{"formula": "Ti3Sn", "sg": "Pm-3m", "xc": "r²SCAN", "maximum local magnetic moment [Bohr magnetons]": 1.07, "μ_0M_s [T]": 0.63, "abs(P(E_F)) [%]": 54, "lowest energy among non-FM spin configurations, referenced to FM [meV per magnetic atom]": 15}